Calculated properties

| Formula | Symmetry | Method | Mean density of states in a window of roughly ±0.2 eV centred on EF [states/eV per atom] |
|---|---|---|---|
| NiRu₅ | P6̄m2 | LDA | 0.944 |